formula & symmetry & system & theory & remark & result \\
\hline
(010) FeCaBaN$_{2}$ surface & No. 12 & 4.9 Å thick & GGA-PBEsol & not the ground state & net magnetic moment μ 0.39 μB/atom \\
AuCs$_{5}$O$_{2}$Se & No. 123 & - & DD-r2SCANH & - & calculated widest DOS gap near the Fermi level E$_{F}$ 3.422 eV; calculated highest occupied to lowest unoccupied eigenvalue gap 3.422 eV \\
FeRhCo2 & I-4m2 & - & PET-OMat-S (machine-learned potential) & - & stiffness matrix element C44 101.5 GPa; Hill-averaged Poisson ratio 0.283; polycrystalline longitudinal elastic wave velocity v$_{l}$ 4.927 km/s; isotropic aggregate V$_{S}$ 2.708 km/s; Debye temperature from elastic constants 391.6 K \\
InCdBr3 & Pnma & Se substituting for Br (2-fold site), 1 in 24 & r2SCAN+rVV10 & - & calculated highest occupied to lowest unoccupied eigenvalue gap 0.952 eV \\